When spinel CdRh2O4 is calculated with r²SCAN shifted to the HSE06 gap, the onset of direct absorption at 10 per μm is 3.00 eV, the direct absorption at 589 nm is 0.00 per μm and the efficiency of an ideal solar cell 0.5 μm thick by direct absorption is 5.9 %.
When Y2FePtC [P4/mmm] is calculated with DFT (r2SCAN), the mean interband ε2 from 800 to 2500 nm is 22.
We ran DFT (r2SCAN) on CaWB3 [P21/m] and found that its elastic constant (C11) is 384 GPa, its elastic constant (C12) is 48.3 GPa, its elastic constant (C13) is 106 GPa, its elastic constant (C22) is 475 GPa, its elastic constant (C23) is 93.1 GPa and its elastic constant (C33) is 369 GPa.
When tetralithium diphosphate (Li4P2O7) [P21/c] is calculated with r²SCAN shifted to the HSE06 gap, the onset of direct absorption at 1 per μm is 8.49 eV, the computed onset above band gap is 0.75 eV, the onset of direct absorption at 10 per μm is 9.33 eV, the direct absorption at 589 nm is 0.00 per μm and the efficiency of an ideal solar cell 0.5 μm thick by direct absorption is 0.0 %.
We ran DFT (r2SCAN) on Pd3Pt3Zn2 [Pmmm] and found that its energy of formation is -0.3 eV per atom.
When La3Pd4In7 [C2/m] is calculated with DFT (r2SCAN), the plasma frequency is 2.99 eV, the rms Fermi velocity is 3.88 ×10⁵ m/s, the resistivity times mean free path is 23.8 ×10⁻¹⁶ Ω m², the lowest plasma frequency is 2.25 eV, the highest plasma frequency is 3.86 eV and the resistivity times mean free path along best axis is 15.4 ×10⁻¹⁶ Ω m².
We ran r²SCAN+rVV10 on Hg3SiS2F6 [P-3m1] and found that its energy of formation is -2.0 eV per atom.
When C20H20Cl2CoN4O10 [P-1] is calculated with r²SCAN+rVV10, the mean Bader basin volume (N) is 14.0 Å³, the mean Bader basin volume (H) is 5.2 Å³, the mean Bader basin volume (Co) is 9.3 Å³, the mean Bader basin volume (C) is 10.4 Å³, the mean Bader basin volume (O) is 16.4 Å³ and the mean Bader basin volume (Cl) is 5.5 Å³.
When YPt4Ga2 [P42/mnm] is calculated with DFT (r2SCAN), the states at the Fermi level per eV per atom of its element (Y 4d) is 0.40, the states at the Fermi level per eV per atom of its element (Pt 5d) is 0.25, the states at the Fermi level per eV per atom of its element (Ga 4s) is 0.052 and the states at the Fermi level per eV per atom of its element (Ga 4p) is 0.25.
When BaCa2MgSe4 [Cmcm] is calculated with r²SCAN+rVV10 shifted to the HSE06 gap, the refractive index at long wavelengths is 2.23, the electronic permittivity is 4.98, the refractive index at 589 nm is 2.34, the birefringence at long wavelengths is 0.024, the birefringence at 589 nm is 0.023 and the Abbe number is 15.
When C14H14Cl2HgN2O [P-1] is calculated with hybrid DFT (HSE06), the computed least direct gap is 2.84 eV, the computed band gap with spin-orbit coupling is 2.79 eV and the computed least direct gap with spin-orbit coupling is 2.84 eV.
When La6NiGe2S14 [P3] is calculated with DFT (r2SCAN), the elastic constant (C15) is -0.9 GPa.
When La2V2N5 [C2/m] is calculated with DFT (r2SCAN), the colour CIELAB (L*) is 62, the colour CIELAB (a*) is -2, the colour CIELAB (b*) is -7 and the colour CIELAB (C*) is 7.
When barium bismuth tantalate (BaBi2Ta2O9) [I4/mmm] is calculated with DFT (r2SCAN), the density is 9.18 g/cm³.
We ran DFT (r2SCAN) on Ti5Sn2C3 [R-3m] and found that its computed band gap with spin-orbit coupling is 0.00 eV.
We ran DFT (r2SCAN) on the 119Sn Mössbauer spectrum of Ni5Ga2Sn [I4/mmm] and found that its isomer shift against CaSnO3 or SnO2 (Sn) is 1.36 mm/s, its quadrupole splitting (Sn) is -0.17 mm/s, its field gradient Vzz (Sn) is 2.11 ×10²¹ V/m² and its field gradient's asymmetry (Sn) is 0.00.
We ran r²SCAN+U+rVV10 on AgVCl5 [C2/c] and found that its electron mass (at 13° from [10−1]) is 3.2 m_e, its electron mass (at 14° from [101]) is 6.8 m_e and its electron mass (along b) is 8.6 m_e.
When Co5O8 [C2] is calculated with r²SCAN+U, the hole mass (along b) is 4.7 m_e, the hole mass (at 12° from the normal to the bc plane) is 7.0 m_e and the hole mass (at 12° from c) is 7.5 m_e.
We ran DFT (r2SCAN) on Y8NiGa2 [C2/m] and found that its electrons per atom (filled shells, Ga 4p) is 2.6 and its band centre from the Fermi level (filled shells, Ga 4p) is -1.74 eV.
We ran DFT (r2SCAN) on Y2MgZn4 [C2/m] and found that its energy of formation is -0.4 eV per atom.
We ran DFT (r2SCAN) on SrMg4Ag5 [P4/mmm] and found that its volume is 20 Å³ per atom.
When MgNi2O4 [Cmcm] is calculated with r²SCAN+U, the mean Bader basin volume (Mg) is 4.7 Å³, the mean Bader basin volume (Ni) is 7.4 Å³ and the mean Bader basin volume (O) is 10.8 Å³.
We ran DFT (r2SCAN) on Y2Ni15Zn2 [R-3m] and found that its log moment slope with log volume is 2.10 and its hydrostatic bulk modulus is 167 GPa.
When BaV(SO4)2 [R-3] is calculated with r²SCAN+U, the energy of formation is -2.2 eV per atom.